DFT results

At the DFT (r2SCAN) level, ZrTi2Cu2Zn2 in No. 12 shows a worst-axis ρ0λ of 25.5 ×10⁻¹⁶ Ω m².
According to DFT (r2SCAN), 151Eu Mössbauer spectroscopy of EuY3V4O16 in No. 21 has a Eu isomer shift δ (vs. EuF3) of 1.8 mm/s.
At the DFT (r2SCAN) level, Ti6Nb5Au in No. 71 shows a calculated electronic band gap of 0.00 eV.
According to DFT (r2SCAN), CsAgSnF6 in P312 has an electron effective mass of 0.67 m_0.
At the r²SCAN+U level, BaMn(PO4)2 in P-3 shows a ΔHf of -2.63 eV atom⁻¹.
At the r²SCAN+rVV10 level, KCmS2 in R-3m shows a Cm–S nearest-neighbor distance of 2.81 Å and a nearest-neighbour K–S distance of 3.19 Å.
According to DFT (r2SCAN), WPt2 in No. 63 has a shortest Pt–Pt distance of 2.73 Å and a nearest-neighbour W–Pt distance of 2.74 Å.
At the DFT (r2SCAN) level, RuCuGa2 in No. 67 shows a V/N of 13.4 Å³/atom.
At the DFT (r2SCAN) level, CsRbSbF5 in No. 63 shows a mean Cs Bader volume of 33.3 Å³, a mean Rb Bader volume of 26.7 Å³, a mean Sb Bader volume of 20.7 Å³ and a mean F Bader volume of 16.4 Å³.
At the r²SCAN+rVV10 level, BaRhAuSb2 in No. 129 shows an antimony 5s occupation number per atom of 1.7, a Sb 5s-band center vs. EF (occupied states) of -9.67 eV, an antimony 5p occupation number per atom of 3.7 and a Sb 5p-band center vs. EF (occupied states) of -3.21 eV.
At the DFT (r2SCAN) level, NpCr2Si2C in No. 123 shows a perceptual lightness L* of 75, a color coordinate a* of -2, a color parameter b* of 2 and a CIELAB chroma of 2.
According to DFT (r2SCAN), Hf4Ge2CN in No. 164 has a reflection dip wavelength λ_dip of 540 nm and a reflectance R(λ_dip) of 49 %.
According to DFT (r2SCAN), NaHg2AlF8 in C2/m has an electric field gradient Vzz at Na of -1.86 ×10²¹ V/m², a ηQ(Na) of 0.92, a magnitude of the Na quadrupole coupling constant of 4.69 MHz, a maximum sodium nuclear quadrupole resonance (NQR) frequency of 2.65 MHz, an electric field gradient Vzz at Al of 1.28 ×10²¹ V/m² and a ηQ(Al) of 0.56.
According to r²SCAN+rVV10 shifted to the HSE06 gap, CaYb(CN2)I2 in Cm has a refractive index (589 nm, 19° from c) of 1.90, a n (E ∥ b, λ = 589 nm) of 1.95 and a refractive index n at 13° from [100] (λ = 589 nm) of 2.15.
At the DFT (r2SCAN) level, Nb2MoRh in P4/mmm shows a perceptual lightness L* of 85, a color coordinate a* of 0.00, a color parameter b* of 7 and a CIELAB chroma of 7.
At the r²SCAN+rVV10 level, the 121Sb Mössbauer spectrum of La5SnSb4 in I4/m shows a Sb isomer shift δ (vs. InSb) of 0.93 mm/s, a Mössbauer quadrupole coupling of antimony of -0.33 mm/s, an electric field gradient Vzz at Sb of 0.75 ×10²¹ V/m² and a ηQ(Sb) of 0.02.
According to r²SCAN shifted to the HSE06 gap, Ba2CeThO6 in P21/c has a static index of refraction (electronic only) of 1.98, a high-frequency dielectric constant of 3.92, an index of refraction at 589 nm of 2.02, a long-wavelength refractive-index anisotropy of 0.018, a 589 nm birefringence of 0.019 and an Abbe number of 32.
At the r²SCAN+rVV10 level, Zn2TeSe in No. 156 shows an incompressibility of 58 GPa.
At the DFT (r2SCAN) level, Ca2B5 in No. 15 shows a shortest B–B distance of 1.55 Å and a nearest-neighbour Ca–B distance of 2.65 Å.
At the DFT (r2SCAN) level, Mg4Sn2Bi in No. 11 shows an ε2 at 0.5 eV excluding the intraband (Drude) term of 83, an ε2 at 0.75 eV excluding the intraband (Drude) term of 64, an ε2 at 1 eV excluding the intraband (Drude) term of 50, an ε2 at 1.25 eV excluding the intraband (Drude) term of 35, an ε2 at 1.5 eV excluding the intraband (Drude) term of 32 and an ε2 at 2 eV excluding the intraband (Drude) term of 25.
At the r²SCAN with spin–orbit coupling level, KAuTe in Pmma shows a spin-orbit-induced spin splitting in the valence band of 0.00 meV, a valence-band linear Rashba/Dresselhaus spin-splitting coefficient of 0.00 eV Å, a CB spin splitting of 0.00 meV and a CB spin-splitting coefficient α of 0.00 eV Å.
At the r²SCAN+rVV10 level, Ba2ScPuS6 in P21/c shows an unsigned on-site spin magnetic moment (Pu, w/ SOC) of 3.18 μ_B.
According to r²SCAN+rVV10, Ba6BiP2Br3 in No. 12 has an average net Bader charge per Ba atom of 1.36 e, an average net Bader charge per Bi atom of -1.76 e, an average net Bader charge per P atom of -1.91 e and an average net Bader charge per Br atom of -0.86 e.
According to DFT (r2SCAN), CaPdPtAl2 in P4/nmm has a DOS at the Fermi level (SOC included) of 0.43 per eV per atom.
According to DFT (r2SCAN), Y2Mg3Cu2 in No. 12 has a Fermi-level DOS projected onto Y 4d orbitals (per eV per Y atom) of 1.20 and a Fermi-level DOS projected onto Cu 3d orbitals (per eV per Cu atom) of 0.079.
According to r²SCAN+rVV10, NiAs-type ScTe in P63/mmc has an average net Bader charge per Sc atom of 1.47 e and an average net Bader charge per Te atom of -1.47 e.
According to hybrid DFT (HSE06), K3BiPu2Te6 in No. 12 has a calculated smallest direct gap of 2.10 eV.
According to DFT (r2SCAN), Fe5Rh3 in No. 65 has a shortest Fe–Fe distance of 2.54 Å and a nearest-neighbour Fe–Rh distance of 2.55 Å.
At the DFT (r2SCAN) level, NaCuF4 in No. 14 shows a nearest-neighbour Cu–F distance of 1.75 Å and a nearest-neighbour Na–F distance of 2.22 Å.
According to DFT (r2SCAN), SrScGa2Al2 in No. 164 has an ε2 at 3 eV excluding the intraband (Drude) term of 13 and an ε2 at 5 eV excluding the intraband (Drude) term of 5.9.
At the DFT (r2SCAN) level, BaYAg10 in No. 47 shows a reflectance at 450 nm of 55 %, a reflectance at 550 nm of 72 %, a reflectance at 633 nm of 76 % and a reflectance at 650 nm of 77 %.
At the DFT (r2SCAN) level, CoPt in I41/amd shows an ε′(633 nm) of -10 and an imaginary part of the dielectric function at 633 nm of 29.